Formula; Symmetry; Case; Functional; Remark; Result
SrRhZn; Pnma; (010) surface, 9.0 Å film; r²SCAN; -; density of states within about 0.2 eV of the Fermi level 0.402 states/eV per atom
PdHg; P213; (110) surface, 11.0 Å film; MS-PBEl; -; density of states within about 0.2 eV of the Fermi level 0.365 states/eV per atom
Ta2Ru; I4/mmm; (001) surface, 19.3 Å film; WC; -; density of states within about 0.2 eV of the Fermi level 1.107 states/eV per atom
(110)-oriented CsUAuTe3 surface; Cmcm; 8.4 Å film; LDA; -; "density of states within about 0.2 eV of the Fermi level 1.492 states/eV per atom; spin polarisation near the Fermi level 100 %; largest spin moment on one atom 1.996 μB"
(10-10)-oriented Ti2CuAl3 surface; P63/mmc; 4.4 Å film; GGA-PBEsol; -; "density of states within about 0.2 eV of the Fermi level 1.036 states/eV per atom; spin polarisation near the Fermi level -15.63 %; largest spin moment on one atom 0.550 μB"
Co3PtNi2; -; (001) film, about 10 Å thick, with Cu for the outermost Co; r²SCAN; -; "density of states within about 0.2 eV of the Fermi level 0.775 states/eV per atom; largest spin moment on one atom 2.017 μB"
(110)-oriented ZrTaIr2 surface; P4/mmm; 10.5 Å film; r2SCAN+SOC; -; density of states within about 0.2 eV of the Fermi level 0.876 states/eV per atom
(100)-oriented CaRuCuSi2 surface; I-4m2; 11.9 Å film; HSE03; -; density of states within about 0.2 eV of the Fermi level 0.402 states/eV per atom
(110)-oriented NbW2Mo surface; F-43m; 6.7 Å film; TASK; -; density of states within about 0.2 eV of the Fermi level 0.868 states/eV per atom
(001)-oriented Nb5Se4 surface; I4/m; 6.8 Å film; r²SCAN; -; density of states within about 0.2 eV of the Fermi level 0.525 states/eV per atom
CaCo2P2; I4/mmm; (100) surface, 7.6 Å film; GGA-PBEsol; -; "density of states within about 0.2 eV of the Fermi level 0.523 states/eV per atom; largest spin moment on one atom 0.000 μB"
In3Ga2Sn2; C2/m; -; r²SCAN; doubtful; density of states within about 0.2 eV of the Fermi level 0.408 states/eV per atom
(100)-oriented Fe4Pt3Pd2 surface; C2/m; 8.0 Å film; vdW-DF-cx; -; "density of states within about 0.2 eV of the Fermi level 1.061 states/eV per atom; largest spin moment on one atom 3.229 μB"
Y3Te2Se; I4/mmm; (110) surface, 11.8 Å film; GGA-PBEsol; -; density of states within about 0.2 eV of the Fermi level 0.577 states/eV per atom
(100)-oriented SrPdCuGe2 surface; I-4m2; 4.3 Å film; HSE; -; density of states within about 0.2 eV of the Fermi level 0.362 states/eV per atom
VCr2Mn; F-43m; (110) surface, 4.0 Å film; GGA-PBEsol; doubtful; "density of states within about 0.2 eV of the Fermi level 1.104 states/eV per atom; spin polarisation near the Fermi level -9.55 %; largest spin moment on one atom 1.141 μB"
V6Mo; R-3; -; vdW-DF-cx; -; density of states within about 0.2 eV of the Fermi level 1.481 states/eV per atom
(0001)-oriented Sc4RhNi2 surface; R-3m; 21.6 Å film; LDA; -; density of states within about 0.2 eV of the Fermi level 0.622 states/eV per atom
(11-20)-oriented Co3Ni surface; R-3m; 6.1 Å film; HSE; -; "density of states within about 0.2 eV of the Fermi level 0.195 states/eV per atom; spin polarisation near the Fermi level 23.44 %; largest spin moment on one atom 2.215 μB"
NiBiSe; -; (001) film, about 9 Å thick, with As for the outermost Bi; GGA-PBEsol; -; density of states within about 0.2 eV of the Fermi level 0.554 states/eV per atom
Y2PdGe; P21/m; -; HSEsol; -; density of states within about 0.2 eV of the Fermi level 0.163 states/eV per atom
Ta6Ru5Rh; -; (100) film, about 12 Å thick ({110} on the underlying tetragonal axes); r²SCAN; -; density of states within about 0.2 eV of the Fermi level 0.846 states/eV per atom
(110)-oriented Ba2EuReO6 surface; Fm-3m; 6.0 Å film; GGA-PBEsol; not the ground state; "density of states within about 0.2 eV of the Fermi level 0.505 states/eV per atom; spin polarisation near the Fermi level 71.27 %; largest spin moment on one atom 6.454 μB"
(11-20)-oriented Sc4Ag2CuAl surface; R-3m; 4.7 Å film; GGA-PBEsol; -; density of states within about 0.2 eV of the Fermi level 1.387 states/eV per atom
Co3AgCu2; P3m1; (11-20) surface, 5.1 Å film; r²SCAN; -; "density of states within about 0.2 eV of the Fermi level 0.570 states/eV per atom; spin polarisation near the Fermi level -43.13 %; largest spin moment on one atom 2.118 μB"
Ag8Ge; -; (100)-oriented film, about 9 Å thick; HSE; -; density of states within about 0.2 eV of the Fermi level 0.256 states/eV per atom
Ca3Mg4Y2; P-3m1; -; r²SCAN; -; density of states within about 0.2 eV of the Fermi level 0.871 states/eV per atom
Ta8Rh; -; (110)-oriented film, about 14 Å thick, with Mo for the outermost Ta; r²SCAN; -; density of states within about 0.2 eV of the Fermi level 1.011 states/eV per atom
(100)-oriented WRh8 surface; I4/mmm; 8.1 Å film; r2SCAN+D3(BJ); -; density of states within about 0.2 eV of the Fermi level 1.100 states/eV per atom
Ba2LaO3; Immm; -; GGA-PBEsol; -; density of states within about 0.2 eV of the Fermi level 0.263 states/eV per atom
(100)-oriented SrGaBi surface; Pnma; 12.5 Å film; HSE; -; density of states within about 0.2 eV of the Fermi level 0.231 states/eV per atom
(10-10)-oriented La6RuSn2 surface; P-62m; 21.8 Å film; optB88-vdW; -; density of states within about 0.2 eV of the Fermi level 1.124 states/eV per atom